Simulation summary

CsFeScTe3 (P2_1/m) / r2SCAN+rVV10 / 5p orbital population per Cs atom (occupied states): 6.0 / occupied Cs 5p band centre relative to the VBM: -9.20 eV / 3d orbital population per Fe atom (occupied states): 6.5 / occupied Fe 3d band centre relative to the VBM: -3.53 eV / 3d orbital population per Sc atom (occupied states): 1.7 / occupied Sc 3d band centre relative to the VBM: -2.37 eV